| Formula | Space group | System | Theory | Result |
|---|---|---|---|---|
| ZnAlSbTe | P3m1, no. 156 | - | r²SCAN+rVV10 | enthalpy of formation -0.37 eV/atom |
| LiSbO2 | C2/c, no. 15 | - | the Bethe-Salpeter equation (on r²SCAN's bands) | Bethe-Salpeter binding energy Eb of the first singlet exciton 0.536 eV; exciton singlet–triplet splitting 382.3 meV; f_osc (first bright exciton, optimal polarization) 6.8 per nm³; total oscillator strength f_tot of the first bright exciton 2.27 per nm³; energy of the first non-dark singlet exciton relative to the lowest singlet 0.000 meV; energy separation from S1 to the first bright excitonic state 0.000 meV |
| NbNOF6 | P-1, no. 2 | - | r²SCAN+rVV10 | compression modulus 25 GPa |
| Cs4HgCdSn2 | P-1, no. 2 | (100)-oriented surface | r²SCAN+rVV10 | specific surface energy 0.20 J/m^2 |